Computed values

Calculations on the point defect Mg_P in a sheet of AgP2VS6 (1-in-4 replacement) with hybrid DFT (HSE06) (remark: not the ground state) yield a computed widest gap near the Fermi level of 0.744 eV, a computed gap between filled and empty levels of 0.744 eV, a net spin moment of the cell of 3 μB and a largest spin moment on one atom of 1.853 μB.
Calculations on the hexagonal MgScPt (10-10) surface (space group P-62m) (film 6.1 angstroms in thickness) with HSE03 yield a density of states within about 0.2 eV of the Fermi level of 0.644 states/eV per atom.
With r²SCAN+rVV10, we obtain for Fe substituting for Pt (next to 3 Ca, 3 In, 1 La and 4 Pt) in CaLaPt4In2 (space group P-6m2) (1 in 16) (remark: doubtful) a substitution energy of 2.11 eV.
Calculations on the (11-20) surface of Pb2CGe (space group R3m) (4.0 Å film) with DFT (r2SCAN) yield a surface energy of 0.46 J/m2.
With DFT (r2SCAN), we obtain for a neutral Sc-on-Y antisite in YScIn2N4 (space group Cmmm) (32-atom cell, from the pure elements) a formation energy of -0.24 eV.
Calculations on the (100) surface of Cs2CuAuCl2Br4 (space group I4/mmm) (11.2 Å film) with HSEsol (remark: doubtful: it includes the strain energy of another functional's geometry) yield a surface energy of 0.12 J/m2.
With r²SCAN+SOC, we obtain for the monoclinic ThTlTe2Br (110) surface (space group P21/m) (film 8.0 angstroms in thickness) a surface energy of 0.37 J/m2.
Calculations on orthorhombic Mg3Ta2TiOs6 (space group Cmmm) with DFT-PBEsol yield a bulk modulus of 203 GPa.
With DFT (r2SCAN), we obtain for the neutral point defect Nb_Mo (site 2 of 5) in tetragonal NbWMo14 (space group P4/mmm) (32-atom simulation cell) a mean outward shift of the defect site's first shell of neighbours of 0.020 Å and a largest shift of a host atom of 0.020 Å.
With DFT (r2SCAN), we obtain for S substituting for N (site 1 of 2) in Ga5AlN2P4 (space group Cm) (1 in 6) a lattice constant a of 13.67 Å, a lattice constant b of 3.706 Å, a lattice constant c of 8.655 Å, a mean distance from the doped site to its 4 nearest neighbours of 2.425 Å and a change in volume per atom of 3.536 %.
With rev-vdW-DF2, we obtain for rhombohedral Pt12Te15I (space group R3m) a density of states within about 0.4 eV of the Fermi level of 0.365 states/eV per atom.
Calculations on BaZrO3 (space group R-3c) with DFT-PBEsol yield a computed smallest direct gap of 3.309 eV. As measured, BaZrO3 (cubic perovskite, Pm-3m) has a smallest direct gap of 5.3 eV (Γ-Γ).
With BEEF-vdW, we obtain for tetragonal V3Mo2Rh (space group P4/mmm) (remark: doubtful: it includes the strain energy of another functional's geometry) a formation energy of -0.19 eV/atom.
With DFT (r2SCAN), we obtain for the tetragonal YTiNbIr2 (100) surface (space group I-4m2) (film 6.5 angstroms in thickness) a surface energy of 2.04 J/m2.
With r²SCAN+rVV10, we obtain for the point defect Ta_Nb in tetragonal NbMo4 (space group I4/m) (1-in-5 replacement) a substitution energy of -0.17 eV.
Calculations on rhombohedral MoRu10Co (space group R-3) with DFT (r2SCAN) yield a lattice constant a of 4.652 Å and a lattice constant c of 25.84 Å.
With DFT-PBEsol, we obtain for the neutral point defect In_i in triclinic InGa5P3Sb3 (space group P1) (pure-element reservoirs, 24-atom supercell) (remark: doubtful) a formation energy of 2.03 eV.
Calculations on hexagonal BaIr (space group P63/mmc) with r²SCAN+SOC yield a computed band gap of 0.00 eV.
With DFT (r2SCAN), we obtain for the neutral point defect Ca_Bi in tetragonal Ca2GaBi4 (space group I4/mmm) (pure-element reservoirs, 28-atom supercell) (remark: doubtful) a formation energy of -0.42 eV.
With DFT (r2SCAN), we obtain for monoclinic Y2IrSi2 (space group C2/m) a formation energy of -1.05 eV/atom.
Calculations on the neutral point defect H_i in orthorhombic AlSi2O6 (space group C222) (36-atom simulation cell) with BLYP yield a density of states within about 0.4 eV of the Fermi level of 0.499 states/eV per atom.
Calculations on SnGe8C (space group R3m) with PET-MAD-S 1.6 (machine-learned potential) yield a bulk modulus of 67 GPa.
With hybrid DFT (HSE06), we obtain for the monoclinic BaAgBiSe3 (010) surface (space group P21/m) (film 8.5 angstroms in thickness) a computed smallest direct gap of 2.117 eV.
With r²SCAN+D3(BJ), we obtain for monoclinic Ti2VSe6 (space group C2/m) a density of states within about 0.4 eV of the Fermi level of 0.359 states/eV per atom, a spin polarisation near the Fermi level of 55.49 %, a shear modulus (Hill average) of 17.70 GPa, a Young's modulus (Hill average) of 45.77 GPa, a largest spin moment on one atom of 1.407 μB and a Poisson's ratio (Hill average) of 0.292.
With DFT (LDA), we obtain for monoclinic Ca3Zn8In3 (space group C2/m) a density of states within about 0.4 eV of the Fermi level of 0.389 states/eV per atom.
With PET-OMAD-S (machine-learned potential), we obtain for the tetragonal Y2Pd2Ga (101) surface (space group P4/mbm) (film 11.5 angstroms in thickness) a surface energy of 1.22 J/m2.
With PET-MAD-S 1.6 (machine-learned potential), we obtain for hexagonal Ag3Te (space group P63/mmc) a formation energy of -0.01 eV/atom.
With DFT-PBEsol, we obtain for the point defect Ga_Al in cubic Ti7Al (space group Fm-3m) (1-in-4 replacement) a substitution energy of -0.27 eV.
Calculations on the point defect H_N (site 1 of 2) in hexagonal Ta3CN2 (space group P-6m2) (1-in-16 replacement) with OFR2 yield a density of states within about 0.4 eV of the Fermi level of 0.343 states/eV per atom.
With DFT-PBEsol, we obtain for monoclinic BaSrInGaO5 (space group Cm) an energy of mixing from Ba2InGaO5 and Sr2InGaO5 in the Ima2 structure of 9.252 meV/atom.
Calculations on the hexagonal IrNi5 (10-10) surface (space group P-62m) (film 7.5 angstroms in thickness) with DFT-PBEsol yield a density of states within about 0.2 eV of the Fermi level of 1.587 states/eV per atom, a spin polarisation near the Fermi level of -45.32 % and a largest spin moment on one atom of 0.790 μB.
Calculations on the (101) surface of Sr4Ag (space group I4/m) (11.2 Å film) with hybrid DFT (HSE06) yield a density of states within about 0.2 eV of the Fermi level of 0.957 states/eV per atom.